Simulation summary

Within r²SCAN, the (110) surface of TaSi2C3 (Cmc21) (14.7 Å film) is found to have a density of states N(E) averaged over approximately EF ± 0.2 eV of 0.303 states/eV per atom.
Within SG4, a (010)-oriented Bi2 F1 In1 O4 surface (C2/m, No. 12) (8.5 Å film) (remark: doubtful: it includes the strain energy of another functional's geometry) is found to have a surface formation energy of 0.94 J m⁻².
Within HSE, a (110)-oriented K3 Nb1 O2 S2 surface (Fmm2, No. 42) (13.7 Å film) is found to have a calculated electronic band gap of 3.86 eV.
Within r2SCAN+D4, neutral V_Mg in C2 K2 Mg1 O6 (R-3m, No. 166) (44-atom cell) is found to have a total spin magnetic moment of the cell of 2 Bohr magnetons and a maximum atom-resolved spin moment of 0.091 Bohr magnetons.
Neutral V_Al (site 3 of 3) in Al5 Rh6 Ti1 (Cmmm, No. 65) (36-atom cell) was studied in r²SCAN, where its mean outward displacement of first-shell atoms from the defect site equals 0.015 Å and its maximum host-atom displacement equals 0.064 Å.
Neutral V_N in C1 N3 Nb3 Ti1 (Pm-3m, No. 221) (32-atom cell, from the pure elements) was studied in SevenNet-l3i5 (machine-learned potential), where its formation energy equals 2.00 eV.
Neutral Ta_Y (site 2 of 2) in Pt12 Ta1 Y3 (P4/mmm, No. 123) (32-atom cell) was studied in vdW-DF3-opt2, where its density of states N(E) averaged over approximately EF ± 0.4 eV equals 0.342 states/eV per atom.
Within r2SCAN-L, the (11-20) surface of Na2ThP2 (P-3m1) (10.9 Å film) is found to have an E_vac − E_CBM of 2.49 eV.
The (10-10) surface of NbMo2 (P-3m1) (11.6 Å film) was studied in LDA, where its workfunction equals 3.74 eV.
WSiGe (P3212) was studied in r²SCAN, where its incompressibility equals 211 GPa.
Hf3 S8 Ti1 (R-3m, No. 166) was studied in r2SCAN+D3(BJ), where its electron effective mass equals 0.62 m_e.
Within GGA-PBEsol, VMnFeGa (F-43m) is found to have an a of 5.685 Å.
Within GGA-PBEsol, a (110) film of Au1 In1 Mg1 (about 9 Å thick, with Cu for the outermost Au) is found to have a workfunction of 3.97 eV.
Within HISS, a (110)-oriented Al1 As3 In2 surface (C2221, No. 20) (11.3 Å film) is found to have a calculated lowest direct bandgap of 1.640 eV.
A neutral H interstitial in La2Pt4AuSn3 (P-4m2) (30-atom cell, from the pure elements) was studied in WC (remark: doubtful: it includes the strain energy of another functional's geometry), where its formation energy equals -0.24 eV.
a (110)-oriented Au1 In2 Pd1 surface (P4/mmm, No. 123) (4.7 Å film) was studied in PET-OMAD-S (machine-learned potential), where its surface formation energy equals 0.61 J m⁻².